Simulation summary

SrAgGaGe2 (strontium silver gallium germanide) in I-4m2, tetragonal
functional: r2SCAN
n(Ge 4s) per atom summed over filled states: 1.4
Ge 4s-band center vs. E_F (occupied states): -9.11 eV
n(Ge 4p) per atom summed over filled states: 3.2
Ge 4p-band center vs. E_F (occupied states): -3.39 eV

intermetallic FeNi2 in C2/m, monoclinic
functional: r2SCAN
n(Fe 3d) per atom summed over filled states: 6.7
Fe 3d-band center vs. E_F (occupied states): -3.28 eV
n(Ni 3d) per atom summed over filled states: 8.8
Ni 3d-band center vs. E_F (occupied states): -2.37 eV

CeCo5P3 (cerium cobalt phosphide) in Pnma, orthorhombic
functional: r2SCAN
n(P 3p) per atom summed over filled states: 3.6
occupied P 3p band center relative to the valence band maximum: -5.29 eV

Rb2CeU2S6 (rubidium cerium uranium sulfide) in C2/m, monoclinic
functional: r2SCAN+rVV10
n(Rb 4p) per atom summed over filled states: 6.0
Rb 4p-band center vs. E_F (occupied states): -12.03 eV
n(Ce 5d) per atom summed over filled states: 1.7
n(Ce 4f) per atom summed over filled states: 1.2
Ce 4f-band center vs. E_F (occupied states): -0.46 eV
n(U 6d) per atom summed over filled states: 2.1

Mg3NiO4 (magnesium nickel oxide) in Pm-3m, cubic
functional: r2SCAN+U
n(Ni 3d) per atom summed over filled states: 8.2
occupied Ni 3d band center relative to the valence band maximum: -2.32 eV
n(O 2p) per atom summed over filled states: 5.5
occupied O 2p band center relative to the valence band maximum: -2.34 eV

La6Ga2NF in Fm-3m
functional: r2SCAN+rVV10
n(La 5d) per atom summed over filled states: 2.0
La 5d-band center vs. E_F (occupied states): -1.65 eV
n(La 4f) per atom summed over filled states: 0.2
La 4f-band center vs. E_F (occupied states): -1.92 eV
n(Ga 4s) per atom summed over filled states: 1.2
Ga 4s-band center vs. E_F (occupied states): -5.76 eV

SrAg6Ga4 in P-6m2
functional: r2SCAN
n(Ag 4d) per atom summed over filled states: 9.8
Ag 4d-band center vs. E_F (occupied states): -5.26 eV
n(Ga 4s) per atom summed over filled states: 1.4
Ga 4s-band center vs. E_F (occupied states): -6.43 eV
n(Ga 4p) per atom summed over filled states: 2.6
Ga 4p-band center vs. E_F (occupied states): -3.05 eV

Fr3KPo2 in P-4m2, tetragonal
functional: r2SCAN+rVV10
n(K 3p) per atom summed over filled states: 6.0
occupied K 3p band center relative to the valence band maximum: -14.50 eV
n(Po 6p) per atom summed over filled states: 5.3
occupied Po 6p band center relative to the valence band maximum: -0.47 eV

Sr2Ag3InSb4 (strontium silver indium antimonide) in P-4m2, tetragonal
functional: r2SCAN+rVV10
n(Ag 4d) per atom summed over filled states: 9.8
Ag 4d-band center vs. E_F (occupied states): -5.38 eV
n(In 5s) per atom summed over filled states: 1.3
In 5s-band center vs. E_F (occupied states): -5.88 eV
n(In 5p) per atom summed over filled states: 2.1
n(Sb 5s) per atom summed over filled states: 1.7

LaRhGeF in P4/nmm, tetragonal
functional: r2SCAN
n(La 5d) per atom summed over filled states: 1.6
La 5d-band center vs. E_F (occupied states): -3.94 eV
n(La 4f) per atom summed over filled states: 0.2
La 4f-band center vs. E_F (occupied states): -2.88 eV
n(Rh 4d) per atom summed over filled states: 8.3
Rh 4d-band center vs. E_F (occupied states): -3.06 eV

C12H16CoN6O2S2 in P-1, triclinic
functional: r2SCAN+rVV10
n(Co 3d) per atom summed over filled states: 7.2
occupied Co 3d band center relative to the valence band maximum: -2.02 eV
n(C 2p) per atom summed over filled states: 2.5
occupied C 2p band center relative to the valence band maximum: -5.82 eV
n(O 2p) per atom summed over filled states: 5.1
occupied O 2p band center relative to the valence band maximum: -5.54 eV

intermetallic Mg3Bi in P63/mmc, hexagonal
functional: r2SCAN
n(Bi 6s) per atom summed over filled states: 1.9
Bi 6s-band center vs. E_F (occupied states): -11.58 eV
n(Bi 6p) per atom summed over filled states: 4.6
Bi 6p-band center vs. E_F (occupied states): -3.43 eV

Cr2RhTe6 in P-31m
functional: r2SCAN+rVV10
n(Te 5p) per atom summed over filled states: 4.2
Te 5p-band center vs. E_F (occupied states): -2.79 eV

C10H12CuN8O in P-1, triclinic
functional: r2SCAN+rVV10
n(N 2p) per atom summed over filled states: 3.3
occupied N 2p band center relative to the valence band maximum: -4.91 eV
n(H 1s) per atom summed over filled states: 0.6
occupied H 1s band center relative to the valence band maximum: -6.90 eV

intermetallic MnAu8In2 in C2/m, monoclinic
functional: r2SCAN
n(In 5p) per atom summed over filled states: 2.5
In 5p-band center vs. E_F (occupied states): -4.18 eV

intermetallic SrAu10Al2 in Fmmm, orthorhombic
functional: r2SCAN
n(Au 5d) per atom summed over filled states: 9.7
Au 5d-band center vs. E_F (occupied states): -4.73 eV
n(Al 3p) per atom summed over filled states: 2.6
Al 3p-band center vs. E_F (occupied states): -4.67 eV

NbRh4Pt2 in P1
functional: r2SCAN
n(Nb 4d) per atom summed over filled states: 4.0
Nb 4d-band center vs. E_F (occupied states): -3.33 eV
n(Rh 4d) per atom summed over filled states: 8.2
Rh 4d-band center vs. E_F (occupied states): -2.90 eV
n(Pt 5d) per atom summed over filled states: 8.9
Pt 5d-band center vs. E_F (occupied states): -3.89 eV

C8H5CrNO3 in P21/c, monoclinic
functional: r2SCAN+rVV10
n(C 2p) per atom summed over filled states: 2.6
occupied C 2p band center relative to the valence band maximum: -5.72 eV
n(O 2p) per atom summed over filled states: 4.5
occupied O 2p band center relative to the valence band maximum: -5.95 eV

EuLu2Se4 (europium lutetium selenide) in Pnma, orthorhombic
functional: r2SCAN+rVV10
n(Eu 5d) per atom summed over filled states: 1.3
n(Eu 4f) per atom summed over filled states: 6.9
occupied Eu 4f band center relative to the valence band maximum: -0.07 eV
n(Lu 5d) per atom summed over filled states: 1.9
n(Lu 4f) per atom summed over filled states: 14
occupied Lu 4f band center relative to the valence band maximum: -5.80 eV

SrNiAsH in P4/nmm
functional: r2SCAN
n(Ni 3d) per atom summed over filled states: 8.9
Ni 3d-band center vs. E_F (occupied states): -2.21 eV
n(As 4s) per atom summed over filled states: 1.7
As 4s-band center vs. E_F (occupied states): -11.67 eV
n(As 4p) per atom summed over filled states: 4.1
As 4p-band center vs. E_F (occupied states): -3.73 eV

NaTl2AsI6 in R3, rhombohedral
functional: r2SCAN+rVV10
n(I 5p) per atom summed over filled states: 5.3
occupied I 5p band center relative to the valence band maximum: -1.50 eV

IrV2Se6 (iridium vanadium selenide) in P-1, triclinic
functional: r2SCAN+rVV10
n(Ir 5d) per atom summed over filled states: 7.6
Ir 5d-band center vs. E_F (occupied states): -3.34 eV
n(V 3d) per atom summed over filled states: 3.8
V 3d-band center vs. E_F (occupied states): -2.18 eV
n(Se 4p) per atom summed over filled states: 4.3
Se 4p-band center vs. E_F (occupied states): -3.20 eV

K2Zn2Be3F12 in P213
functional: r2SCAN
n(K 3p) per atom summed over filled states: 6.0
occupied K 3p band center relative to the valence band maximum: -10.41 eV
n(Zn 3d) per atom summed over filled states: 10
occupied Zn 3d band center relative to the valence band maximum: -2.33 eV
n(F 2p) per atom summed over filled states: 5.7
occupied F 2p band center relative to the valence band maximum: -2.41 eV

RbIn2AcBr6 (rubidium indium actinium bromide) in R3, rhombohedral
functional: r2SCAN+rVV10
n(Rb 4p) per atom summed over filled states: 6.0
occupied Rb 4p band center relative to the valence band maximum: -10.09 eV
n(In 5s) per atom summed over filled states: 1.9
occupied In 5s band center relative to the valence band maximum: -2.15 eV
n(In 5p) per atom summed over filled states: 0.8
n(Ac 6d) per atom summed over filled states: 1.6

C44H30N4 in P-1, triclinic
functional: r2SCAN+rVV10
n(C 2p) per atom summed over filled states: 2.8
occupied C 2p band center relative to the valence band maximum: -5.19 eV
n(H 1s) per atom summed over filled states: 0.7
occupied H 1s band center relative to the valence band maximum: -6.62 eV
n(N 2p) per atom summed over filled states: 3.6
occupied N 2p band center relative to the valence band maximum: -4.98 eV

PrSmNBr3 in C2/m, monoclinic
functional: r2SCAN+rVV10
n(Pr 5d) per atom summed over filled states: 1.6
occupied Pr 5d band center relative to the valence band maximum: -2.30 eV
n(Sm 5d) per atom summed over filled states: 1.7
occupied Sm 5d band center relative to the valence band maximum: -2.33 eV
n(N 2p) per atom summed over filled states: 4.0
occupied N 2p band center relative to the valence band maximum: -0.97 eV

Tl2Cu2ThSe4 (thallium copper thorium selenide) in C2/m, monoclinic
functional: r2SCAN+rVV10
n(Tl 6s) per atom summed over filled states: 1.9
occupied Tl 6s band center relative to the valence band maximum: -5.07 eV
n(Tl 6p) per atom summed over filled states: 0.9
n(Cu 3d) per atom summed over filled states: 9.8
occupied Cu 3d band center relative to the valence band maximum: -2.04 eV
n(Th 6d) per atom summed over filled states: 2.4

Zr4GaGe7 in I-4m2
functional: r2SCAN
n(Zr 4d) per atom summed over filled states: 3.2
Zr 4d-band center vs. E_F (occupied states): -2.58 eV
n(Ga 4s) per atom summed over filled states: 1.1
Ga 4s-band center vs. E_F (occupied states): -6.42 eV
n(Ga 4p) per atom summed over filled states: 2.1
Ga 4p-band center vs. E_F (occupied states): -3.69 eV

Fr2NaMoCl6 (francium sodium molybdenum chloride) in Fm-3m, cubic
functional: r2SCAN+U+rVV10
n(Mo 4d) per atom summed over filled states: 4.5
occupied Mo 4d band center relative to the valence band maximum: -2.48 eV
n(Cl 3p) per atom summed over filled states: 5.6
occupied Cl 3p band center relative to the valence band maximum: -2.01 eV

AgWAsO6 in P-31c, trigonal
functional: r2SCAN
n(As 4p) per atom summed over filled states: 1.1
occupied As 4p band center relative to the valence band maximum: -6.99 eV
n(O 2p) per atom summed over filled states: 4.9
occupied O 2p band center relative to the valence band maximum: -4.15 eV

intermetallic TiMnGa2 in P4/mmm, tetragonal
functional: r2SCAN
n(Ti 3d) per atom summed over filled states: 3.0
Ti 3d-band center vs. E_F (occupied states): -1.71 eV
n(Mn 3d) per atom summed over filled states: 5.6
Mn 3d-band center vs. E_F (occupied states): -2.70 eV
n(Ga 4s) per atom summed over filled states: 1.1
Ga 4s-band center vs. E_F (occupied states): -7.01 eV

La3NiPt2ZnSn2 in Amm2, orthorhombic
functional: r2SCAN
n(Sn 5p) per atom summed over filled states: 2.9
Sn 5p-band center vs. E_F (occupied states): -2.67 eV